Calculated properties

At the TASK level, missing O atom with 2 H atoms added, near the boundary of amorphous Al2O3 on amorphous InGa3Zn2O8 (4.9 Å from interface 1 on the amorphous InGa3Zn2O8 side) (remark: one site in one model; the glass itself may hold the carrier; the passivant doesn't stay bonded at the defect; includes a wider rearrangement of the stack; an unsure charge correction; the same calculation in HSE06 missed its lab check) shows a +3/+2 CTL referenced to the VBM of amorphous InGa3Zn2O8 of 2.21 eV.

At the DFT (r2SCAN) level, an O vacancy with 2 N in place of 2 O beside it near the interface of amorphous HfO2 on amorphous InGa3Zn2O8 (0.7 Å from interface 1 on the amorphous InGa3Zn2O8 side) (remark: one site in one model; one charge is only metastable; the glass itself may hold the carrier; the same calculation in HSE06 missed its lab check) shows a -1/-2 CTL referenced to the VBM of amorphous InGa3Zn2O8 of 1.92 eV.